Simulation summary

- organosilicate glass (SiCOH) with CH3/Si = 1/3 (Si30C10O55H30 model), reaction Si-CH3 + H2S → Si-SH + CH4 of one molecule with one Si-CH3 bond, at one 1.84 Å bond picked for a low transition state, with the attacked Si bonded to 3 O and 1 C, and the leaving C to 3 H and 1 Si at angles of 111°, 111° and 111° to the bond, in the product: r²SCAN+rVV10 (remark: the glass is a bond-switching model) distance between the attacked Si and the S of the molecule 2.12 Å